Simulation summary

We ran r2SCAN+DMFT at 600 K with J = 1.2 eV and a fixed double counting, paramagnetic, from the conductivity under 0.5 eV on L10 MnGa (j: 1.2, double counting: fixed, kelvin: 600, wavelength: 300) and found that its DMFT plasma frequency from the optical conductivity below 0.5 eV is 3.78 eV. When CaBe<sub>2</sub>N<sub>2</sub> (I4/mcm) (gap: HSE06, wavelength: 589, thickness: 500) is calculated with r2SCAN with independent particles and HSE06's gap, at 589 nm, the refractive index at 589 nm (for photon energies below the direct gap) is 2.18 and the refractive-index anisotropy Δn at 589 nm (when below the direct energy gap) is 0.079.